Simulation summary

rock-salt MgO, Li(Mg) center, net spin 1 μB at charge 0 and 0 μB at charge -1 by DFT-HSE06 (remark: from an extrapolated curve; such barriers missed their lab check, and real ones can be far lower) -> classical barrier to hole trapping by the defect in charge state -1, from configuration-coordinate curves 0.06 eV, activation barrier for capture of a hole at charge -1, Marcus model 0.09 eV
amorphous InGaZnO4, reaction Ga-O + NH3 → Ga-NH2 + H-O of one molecule with one Ga-O bond, at one 1.91 Å bond picked for a low transition state, with the attacked Ga bonded to 5 O, and the leaving O to 2 Ga and 1 In at angles of 104° and 105° to the bond, at the transition state by r2SCAN+rVV10 (remark: a learned potential made the glass; other bonds change too) -> d(Ga–O) between the attacked and leaving atoms 2.61 angstrom, internuclear distance r between the attacked gallium and the nitrogen of the attacking molecule 2.01 angstrom, N–H distance (N from the molecule, H the transferred atom) 3.12 angstrom, distance of the transferred hydrogen atom from the leaving oxygen atom 0.97 angstrom
amorphous In-Ga oxide (In:Ga = 1:1), O atom (neighbours Ga at 1.86 Å (which has 4 O), Ga at 1.96 Å (4 O), In at 2.06 Å (6 O); 3.01 Å from the defect) at an O vacancy with one H 2.1 Å away (charge -1; as H on metal; the missing O was bonded to 2 In and 1 Ga; the metals nearest to the vacant site are Ga at 1.6 Å, In at 2.0 Å, In at 2.2 Å, In at 3.7 Å and Ga at 3.7 Å) by LAK ΔSCF on r2SCAN geometries (remark: not checked against measurements; a learned potential made the glass; it may ionize in a larger cell; metals trap two of the electrons, and in HSE06 such forms are almost never as stable as charge +1; without the cell's charged background, about 0.2 eV higher per unit of positive charge) -> oxygen 1s core-level binding energy minus its mean value in the film without defects -0.54 eV
gaseous WF5(NiPr2), name: (diisopropylamido)pentafluorotungsten by ωB97M-V//ωB97X-D3(BJ) (remark: the ion is at best metastable) -> energy change on structural relaxation of the cation after vertical ionization -0.87 eV
gaseous RuI4, name: ruthenium tetraiodide by binary-encounter-Bethe (BEB) theory on G0W0 levels//ωB97X-D3(BJ) (remark: not checked against measurements) -> total electron-impact ionization cross section at 10 eV 0.858 Å², total electron-impact ionization cross section at 12 eV 3.62 Å², total electron-impact ionization cross section at 15 eV 9.29 Å², total electron-impact ionization cross section at 20 eV 16.2 Å², total electron-impact ionization cross section at 30 eV 24.0 Å², total electron-impact ionization cross section at 50 eV 28.2 Å²
HfZrO4 in Pc, Ga on Hf's site next to La on Hf's site, polar orthorhombic phase, Hf and Zr in alternate (001) planes, charge -1, spin 1/2, about C1 symmetry, nucleus: Zr with 7 O at 2.05 to 2.32 Å, 2.15 Å from the atom with the most spin by PBEsol on HSE06 geometries (remark: this charge is never the stable one; the isotropic part is numerically unsure by about 3 MHz; the isotropic part lacks core polarization) -> ⁹¹Zr isotropic hyperfine coupling constant -5.53 MHz
N_O defect near the interface between amorphous HfO2 and the amorphous In3GaZn2O8 beneath it, 6.4 Å into the amorphous In3GaZn2O8 from interface 1, at a site bonded to 1 Ga + 2 In + 1 Zn by DFT-HSE06 (remark: one site in one model) -> net spin magnetic moment in charge state 0 1 μ_B, distance from the N atom to its nearest bonded neighbor, Ga, in the 0 charge state 1.881 angstrom, net atomic charge on the N atom from IAO population analysis, charge state 0 -0.70 e, largest atomic Hirshfeld spin population, on N, charge state 0 0.76 μ_B
amorphous In-Zn oxide (In:Zn = 1:3), O atom (bonded to 4 Zn; 3.14 Å from the defect) at an O vacancy holding one H (charge -1; as H on metal; the missing O was bonded to 1 In and 3 Zn; nearest metals Zn at 1.9 Å, Zn at 2.0 Å, Zn at 2.1 Å, In at 2.2 Å and Zn at 3.1 Å) by HSE06 on r2SCAN geometries (remark: such values missed their lab check; a learned potential made the glass; it may ionize in a larger cell; metals trap two of the electrons, and in HSE06 such forms are almost never as stable as charge +1) -> electric quadrupole coupling constant C_Q of the O-17 nucleus -2.56 MHz
monoclinic ZrO2, Ag(Zr) center, net spin 0 μB at charge -1 and 1 μB at charge -2 by DFT-HSE06 (remark: such values missed their lab check) -> Franck–Condon relaxation energy in charge state -1 after a vertical transition from charge state -2 1.15 eV, Huang–Rhys factor in charge state -1, starting from the geometry of charge state -2 31, ħω_eff, charge state q = -1, along the -1/-2 configuration coordinate 31 meV, Franck–Condon relaxation energy in charge state -2 after a vertical transition from charge state -1 1.23 eV, Huang–Rhys factor in charge state -2, starting from the geometry of charge state -1 36, ħω_eff, charge state q = -2, along the -1/-2 configuration coordinate 29 meV
MFM capacitor at V = 0 (film: Pca21 HfO2 (001), both electrodes: Mo (110)), 8 cation planes thick, bcc Mo strained to fit the film, abrupt single-domain model, polarization counted from cubic fluorite, with 1/2 H added for each outermost cation at its top interface, polarized away from the top interface by RPBE on r2SCAN+rVV10 geometries (remark: not checked against measurements) -> top-contact Schottky barrier for electrons minus that of the stoichiometric contact -0.11 eV
gas-phase reaction LaCp2Me → LaCp2 + Me by PBE0-D3(BJ) (remark: not checked against measurements) -> ΔS of reaction at T = 298 K and p = 1 bar 147 J/(mol K)
w-AlN, (Li(Al) + Ga(Al)) complex, charge -1, spin 1/2, about Cs symmetry, nucleus: N with 2 Al at 1.88 Å, 1 Ga at 1.93 Å and 1 Li at 2.36 Å, with the most spin by DD-PBE0 on HSE06 geometries -> isotropic part of the nitrogen-14 hyperfine tensor 24.1 MHz, ¹⁴N anisotropic hyperfine constant b (A∥ = a + 2b) 35.1 MHz, ¹⁴N quadrupole coupling constant e²qQ/h 5.03 MHz, ∫(ρ↑ − ρ↓) dV over the atom's Voronoi cell 0.746 electrons
a-Ga2O3, H atom (of a hydroxyl; nearest O at 0.978 and 1.86 Å; its O has Ga at 1.92 Å (which has 3 O), Ga at 1.96 Å (5 O)) at interstitial H (charge -1; as a hydroxyl; nearest metals Ga at 2.5 Å, Ga at 2.5 Å, Ga at 2.8 Å, Ga at 2.9 Å and Ga at 3.1 Å) by HSE06 on r2SCAN geometries (remark: such values missed their lab check, which had only other elements; a learned potential made the glass; metals trap two of the electrons) -> ²H quadrupole coupling C_Q (eQV_zz/h) 0.252 MHz, quadrupolar asymmetry parameter ηQ 0.04
initially clean monoclinic WO3(001) with 5.5 HCl per nm² adsorbed, 1.08 nm² cell by r2SCAN+rVV10 -> initial mean Bader charge of surface O later bonded to 3 added H -0.80 e, q_O from Bader analysis, averaged over surface O with 3 bonded added H, after modification -1.20 e
carbon-doped 2H-MoS2 (P63/mmc) at a doping level of 7.7×10²⁰ atoms/cm³ (2.08% S-site substitution), bulk layered crystal, periodic array of neutral dopants, at the undoped r2SCAN+rVV10 lattice, no spin-orbit coupling by LAK on r2SCAN+rVV10 geometries (remark: not checked against measurements; one dopant per cell can't show mixed charge states) -> number of free carriers per dopant atom in the host bands 0.00
Os1 Si1 in #221, freestanding [110]-oriented nanowire, 1.18 nm in diameter,, 36 atoms per repeat, as Os18Si18, 300 K, current along the wire by PBEsol on rescaled r2SCAN geometries (remark: not checked against measurements; functionals differ widely on its moments; its moments gain little, and may vanish with more k-points) -> ballistic-limit conductance (chemical potential shift Δμ = -0.2 eV) 7.34 G₀, ballistic-limit conductance (chemical potential shift Δμ = -0.1 eV) 9.17 G₀, ballistic-limit conductance (chemical potential shift Δμ = +0.1 eV) 7.98 G₀, ballistic-limit conductance (chemical potential shift Δμ = +0.2 eV) 6.06 G₀
[V(NH3)(H2O)5]²⁺(aq), octahedral, quartet by ωB97M-V/SMD//B3LYP-D4 with no outer waters -> WBI of the V–N bond to ammonia 0.31, smallest WBI between V and a coordinated water molecule 0.23, largest V–water Wiberg bond order 0.24
monoclinic HfO2 in P21/c, In on Hf's site next to N on O's site, charge -1, spin 1/2, on the O site with 3 Hf at a mean 2.08 Å, about C1 symmetry, nucleus: Hf with 6 O at 2.04 to 2.23 Å and 1 N at 2.10 Å, 2.1 Å from the atom with the most spin by DFT-HSE06 (remark: this charge is never the stable one) -> ∫(ρ↑ − ρ↓) dV over the atom's Voronoi cell 0.001 electrons, PAW-sphere s spin population of the atom -0.001 electrons, integrated d spin density inside the atomic PAW sphere -0.003 electrons
bare Co(0001), F atom (in F5W; bonded to W) of the adsorbed product of the step WF6 → WF5* + F*, coverage 1.19 per nm² by r2SCAN ΔSCF on r2SCAN+rVV10 geometries (remark: not checked against measurements; the product may have lower forms) -> F 1s binding energy shift relative to F bonded to W in gas-phase WF6 (work function of the adsorbate-free surface added) -4.13 eV, F 1s BE shift, initial-state part (adsorbate-free surface WF added, reference: F bonded to W in gas-phase WF6) -1.48 eV, electronic relaxation part of the work-function-corrected fluorine 1s XPS shift vs. F attached to W in WF6 vapour (Φ of the adsorbate-free surface added) -2.65 eV
O-doped ML MoS2, 2.9 nm⁻² of O on S sites, recoil ejection of Mo from the surface, kick along the outward normal to the Mo atom, which has 4 Mo-S and 2 Mo-O bonds to the surface and lies 1.66 Å below the highest atom, 1.40 nm² cell at 0 K, one trajectory after a recoil of 19.8 eV by r2SCAN molecular dynamics -> local magnetic moment in the atomic spheres of the Mo at 81.66 fs 3.79 μ_B, local magnetic moment in the atomic spheres of the Mo at 105.66 fs 4.33 μ_B, local magnetic moment in the atomic spheres of the Mo at 133.37 fs 4.44 μ_B, local magnetic moment in the atomic spheres of the Mo at 165.19 fs 4.50 μ_B, local magnetic moment in the atomic spheres of the Mo at 204.19 fs 4.52 μ_B
rupture of the Si–N linkage upon HF2⁻ attack on SiF3–NHSi(NH2)3 (a molecular model of silicon nitride) in aqueous media, 3 further explicit waters, etchant at 1 mol/L, associative path by r2SCAN-D4/SMD//B3LYP-D4 (remark: this method missed its lab check; the change with temperature is unreliable; another path, with a much lower barrier, may be taken instead; ωB97M-V's Si-N barriers are far below those from measured etch rates) -> log10 of the Eyring rate constant per bond (s⁻¹) at 80 °C and 1 M etchant 7.2
interstitial oxygen impurity just beneath the (111) face of copper, the most weakly bound atom of an adsorbed layer of 9.9 O atoms/nm² (5 per cell), with the others left on the surface, most stable site up to 2.15 Å deep by RPBE on rescaled rev-vdW-DF2 geometries (remark: the same calculation in rev-vdW-DF2 missed its lab check on pure metals; the layer reconstructs the surface, and other reconstructions may be lower; a host atom moved far off its site; metastable, as a structure with a displaced host atom lies lower; reference state: metastable, as a structure with a displaced host atom lies over 1 eV lower) -> ΔE vs. O(ads) -0.56 eV
Mo(CO)4(py) → Mo(CO)4 + py in the gas phase, py: pyridine by PBE0-D3(BJ)//ωB97X-D3(BJ) (remark: not checked against measurements) -> bond dissociation energy D_0 1.46 eV
In_Zn-doped MgZnO2 (Pmc2_1, 3.12% of Zn sites, 6.6×10^20 cm^-3), ordered alloy, periodic array of neutral dopants, at the undoped r2SCAN lattice by DFT-r2SCAN (remark: the same calculation in HSE06 missed its lab check) -> optical effective mass change with SOC relative to the value without SOC (undoped host, rigid bands, equal electron count) 0.0 %
beta-Si3N4 in P63/m, Hg on Si's site, charge 0, spin 1, about Cs symmetry, nucleus: Si with 4 N at 1.72 to 1.73 Å, 1.73 Å from the atom with the most spin by DFT-HSE06 -> ∫(ρ↑ − ρ↓) dV over the atom's Voronoi cell 0.000 electrons, PAW-sphere s spin population of the atom -0.003 electrons, PAW-sphere p spin population of the atom -0.008 electrons, integrated d spin density inside the atomic PAW sphere 0.006 electrons
the reaction Mo((CH3)3CN)2(N(CH3)2)2* → Mo((CH3)3CN)2(N(CH3)2)* + N(CH3)2* on Mo(321) precovered with 5.4 CO per nm², 1.67 nm² cell by harmonic transition-state theory on r2SCAN+rVV10//rev-vdW-DF2 (remark: the same calculation in rev-vdW-DF2 missed its lab check on clean surfaces' barriers; the barrier may be far too high, as the path may not begin at the reactant's lowest pose; may be too fast, as any rise to the separated fragments isn't counted) -> log10(k1/s⁻¹), forward step, T = 200 °C 5.5, log10(k1/s⁻¹), forward step, T = 300 °C 6.5, log10(k1/s⁻¹), forward step, T = 400 °C 7.3, log10 of the reactive uptake coefficient at 300 °C, excluding site blocking by the layer 0.0
bare GaN(10-10) surface, reaction Zn(C2H5)2(g) → ZnC2H5* + C2H5* (dissociative adsorption; ZnC2H5 goes to the N atom and C2H5 to the Ga atom) at two top atoms that face each other across a trough (bare Ga and bare N), 1.32 nm² cell by rev-vdW-DF2//r2SCAN+rVV10 (remark: not checked against measurements) -> energy of the product relative to the separated reactants -1.89 eV
Rh1 Si1 in #62, interstitial gold (Au(i)) diffusion, axes b < a < c by DFT-r2SCAN -> net atomic charge of Au from Bader analysis, lowest-energy state -0.81 e, μ(Au) in the lowest-energy state 0 μ_B, relaxation volume Ω_rel of the lowest-energy state 24.9 Å3, minimum Au-Si distance in the ground state 2.38 angstrom, minimum Au-Rh distance in the ground state 2.60 angstrom
Hf diffusion along the Σ11 (113)[1-10] symmetric tilt grain boundary in fcc Rh by RPBE (remark: the same calculation in r2SCAN missed its lab check) -> vacancy-mediated migration barrier of substitutional Hf on Rh sites along [1-10], as an Hf–vacancy pair 1.34 eV, vacancy-mediated migration barrier of substitutional Hf on Rh sites along [33-2], as an Hf–vacancy pair 2.07 eV
SiH3-SiH3 silicon cluster model with its Si-Si bond oxidized by H2SO5 in aqueous solution, 3 further explicit waters, etchant at 1 mol/L, its parts already together, one-step oxidation by LC-ωPBE-D3(BJ)/SMD//B3LYP-D4 (remark: this method missed its lab check) -> common logarithm of the transition-state theory (TST) rate per bond per second with 1 molar pre-associated etchant at 25 °C -13.4
gaseous Si(OH)(OEt), name: ethoxo(hydroxo)silicon by G0W0@ωB97X-D3(BJ)//ωB97X-D3(BJ) -> vertical ionization energy from occupied level 7 (counted from the HOMO, degenerate levels as one) 14.3 eV, vertical ionization energy from occupied level 8 (counted from the HOMO, degenerate levels as one) 14.9 eV, vertical ionization energy from occupied level 9 (counted from the HOMO, degenerate levels as one) 16.3 eV, vertical ionization energy from occupied level 10 (counted from the HOMO, degenerate levels as one) 16.8 eV, vertical ionization energy from occupied level 11 (counted from the HOMO, degenerate levels as one) 18.7 eV
Cl interstitial in amorphous In-Ga-O (In:Ga = 1:2), charge -1, as a chloride ion, with Cl bonded to Ga at 2.62 Å, In at 2.81 Å, In at 2.83 Å by DFT-r2SCAN (remark: a learned potential made the glass) -> highest harmonic vibrational frequency of the defect atoms (host fixed) 228 cm^-1, Bader charge on that Cl atom -0.72 e